interstitial H in amorphous In-Zn oxide (In:Zn = 2:1) (168-atom sample no. 1) was studied in HSE (remark: a learned potential made the glass; the activation energy is too high, to judge by measurements), where its activation energy for long-range migration out of the deepest trap site, charge +1 equals 1.35 eV.

O-vacancy defect in a-InGaZnO₄ cooled at 270 K ps⁻¹ (model 3 (168 atoms/cell)) was studied in HSE06 (relaxed in HSE06) (remark: a learned potential made the glass; not checked against measurements; corrected for the glass's own relaxation), where its activation energy for long-range migration out of the deepest trap site, charge +2 equals 1.33 eV.